Computed values

HSE06 + SOC gives n-type carriers in tetragonal Hf2ZrGeO8 (I-42m) a S (300 K, doping 1e+18 cm⁻³) of -708 μV/K, a S (300 K, doping 1e+19 cm⁻³) of -510 μV/K, a S (300 K, doping 1e+20 cm⁻³) of -317 μV/K and a S (300 K, doping 1e+21 cm⁻³) of -150 μV/K.
HSE06 + SOC predicts that holes in Ca3SeO6 (R-3) has a S (300 K, doping 1e+18 cm⁻³) of 750 μV/K, a S (300 K, doping 1e+19 cm⁻³) of 552 μV/K, a S (300 K, doping 1e+20 cm⁻³) of 354 μV/K and a S (300 K, doping 1e+21 cm⁻³) of 161 μV/K.
HSE06 + SOC gives n-type carriers in tetragonal Cu2CrS4 (copper chromium sulfide) (I-42m) a S (300 K, doping 1e+18 cm⁻³) of -592 μV/K, a S (300 K, doping 1e+19 cm⁻³) of -396 μV/K, a S (300 K, doping 1e+20 cm⁻³) of -218 μV/K and a S (300 K, doping 1e+21 cm⁻³) of -112 μV/K.
r2SCAN + SOC predicts that n-type carriers in monoclinic CdP4 (cadmium phosphide) (P21/c) (remark: The undoped crystal's own electrons and holes change the coefficient by 10 μV/K or more up to 10¹⁸ per cm³ at 600 K and up to 10¹⁹ at 900 K, and the second set's often at heavier doping and lower temperature too. Those values hang on the gap, and on giving electrons and holes the same relaxation time. r2SCAN usually makes a gap too narrow. HSE06 gives these bands a gap of 1.03 eV) has a S (300 K, doping 1e+18 cm⁻³) of -482 μV/K, a S (300 K, doping 1e+19 cm⁻³) of -289 μV/K, a S (300 K, doping 1e+20 cm⁻³) of -129 μV/K and a S (300 K, doping 1e+21 cm⁻³) of -34 μV/K.
r2SCAN + SOC gives valence-band holes in tetragonal CsAuI3 perovskite (I4/mmm) (remark: The undoped crystal's own electrons and holes change the coefficient by 10 μV/K or more up to 10¹⁹ per cm³ at 600 K and up to 10¹⁹ at 900 K, and the second set's often at heavier doping and lower temperature too. Those values, of which some even have their sign reversed, hang on the gap, and on giving electrons and holes the same relaxation time. r2SCAN usually makes a gap too narrow. HSE06 gives these bands a gap of 0.73 eV) a S (300 K, doping 1e+18 cm⁻³) of 500 μV/K, a S (300 K, doping 1e+19 cm⁻³) of 304 μV/K, a S (300 K, doping 1e+20 cm⁻³) of 126 μV/K and a S (300 K, doping 1e+21 cm⁻³) of 26 μV/K.
HSE06 + SOC gives holes in Na2Mg(SeO4)2·2H2O (P-1) (remark: The holes are so heavy that they may hop rather than move in bands, which the calculation assumes) a S (300 K, doping 1e+18 cm⁻³) of 732 μV/K, a S (300 K, doping 1e+19 cm⁻³) of 534 μV/K, a S (300 K, doping 1e+20 cm⁻³) of 339 μV/K and a S (300 K, doping 1e+21 cm⁻³) of 160 μV/K.
r2SCAN + SOC predicts that holes in HgZnSe2 (P-4m2) (remark: The undoped crystal's own electrons and holes change the coefficient by 10 μV/K or more up to 10¹⁸ per cm³ at 600 K and up to 10¹⁹ at 900 K, and the second set's often at heavier doping and lower temperature too. Those values, of which some even have their sign reversed, hang on the gap, and on giving electrons and holes the same relaxation time. r2SCAN usually makes a gap too narrow. HSE06 gives these bands a gap of 0.79 eV) has a S (300 K, doping 1e+18 cm⁻³) of 411 μV/K, a S (300 K, doping 1e+19 cm⁻³) of 246 μV/K, a S (300 K, doping 1e+20 cm⁻³) of 127 μV/K and a S (300 K, doping 1e+21 cm⁻³) of 42 μV/K.
HSE06 + SOC predicts that electrons in Ba2SrB2S6 (C2/m) has a S (300 K, doping 1e+18 cm⁻³) of -470 μV/K, a S (300 K, doping 1e+19 cm⁻³) of -277 μV/K, a S (300 K, doping 1e+20 cm⁻³) of -118 μV/K and a S (300 K, doping 1e+21 cm⁻³) of -58 μV/K.